Calculated properties

With DFT (r2SCAN), we obtain for NiSr₄ (space group Pm3̄m, #221) a reflectivity at 450 nm of 55 %, a reflectivity at 550 nm of 66 %, a reflectivity at 633 nm of 64 % and a reflectivity at 650 nm of 64 %.

Calculations on AuSb₃ (space group R3̄m, #166) with r2SCAN+rVV10 yield a reflectivity at 450 nm of 88 %, a reflectivity at 550 nm of 88 %, a reflectivity at 633 nm of 88 % and a reflectivity at 650 nm of 88 %.

Calculations on RhTa₂Ti (space group P4mm, #99) with DFT (r2SCAN) yield a reflectivity at 450 nm of 47 %, a reflectivity at 550 nm of 56 %, a reflectivity at 633 nm of 64 % and a reflectivity at 650 nm of 64 %.

With r2SCAN+rVV10, we obtain for AgBi (space group P63/mmc) a reflectivity at 450 nm of 68 %, a reflectivity at 550 nm of 63 %, a reflectivity at 633 nm of 75 % and a reflectivity at 650 nm of 77 %.